Computed values

When the Mg₂CoNi₂Si(110) surface in C2/m is calculated with r2SCAN meta-GGA, the work function is 3.41 eV. When the ordered Ba₀.₂₅Ca₀.₇₅Au(010) surface in P2/c is calculated with DFT (PBE), the work function is 2.25 eV. We ran r2SCAN+rVV10 on the Ba₃PtO(001) surface in Pnma and found that its work function is 2.49 eV. We ran r2SCAN+rVV10 on the Ba₃Ir₄Sn₄(110) surface in I-43m and found that its work function is 2.36 eV. We ran r2SCAN meta-GGA on the Mg₂In(001) surface in Cmcm and found that its work function is 3.63 eV. When the (001) surface of CsRh2TlPb5 in Cmmm is calculated with DFT (PBE), the work function is 1.30 eV. We ran r2SCAN meta-GGA on the (10-10) surface of Ca3Ag2Si4 in P-62m and found that its work function is 3.59 eV. When the half-Heusler MgCuBi(100) surface in F-43m is calculated with r2SCAN meta-GGA, the work function is 4.03 eV. When the TiNiSi-type LaPtSn(100) surface in Pnma is calculated with r2SCAN+rVV10, the work function is 2.51 eV. When the (210) surface of fluorite-type CuAl2 in Fm-3m is calculated with r2SCAN meta-GGA, the work function is 4.30 eV. When the (100) surface of Ti5AlSb2 in I4/mcm is calculated with r2SCAN meta-GGA, the work function is 4.19 eV. We ran r2SCAN meta-GGA on the Rb₂Pd₂Pt(0001) surface in R-3m and found that its work function is 2.11 eV.